We ran WC on MgEr2 (space group I4/mmm) and found that its density of electronic states g(E) within roughly 0.2 eV on either side of the Fermi level is 11.62 states/eV per atom, its average Fermi velocity is 0.268 10⁵ m/s, its spin polarization P close to the Fermi level is -93.01 % and its highest spin magnetic moment among all atomic sites is 2.354 μB.

When a (100) surface slab of SrScIn intermetallic (thickness ≈ 7 Å, indices referred to the ordered cell, Al substituted for the outermost In) is calculated with DFT-PBEsol, the density of electronic states g(E) within roughly 0.2 eV on either side of the Fermi level is 1.087 states/eV per atom.

We ran DFT (r2SCAN) on the (110) surface plane of Ti4MoIr5 intermetallic (space group P4/mmm, tetragonal) (4.0 Å slab) (remark: doubtful) and found that its density of electronic states g(E) within roughly 0.2 eV on either side of the Fermi level is 0.832 states/eV per atom.

We ran DFT (r2SCAN) on the (001) surface plane of SrCuGe (strontium copper germanide) (space group P2_13, cubic) (6.5 Å slab) and found that its density of electronic states g(E) within roughly 0.2 eV on either side of the Fermi level is 0.383 states/eV per atom.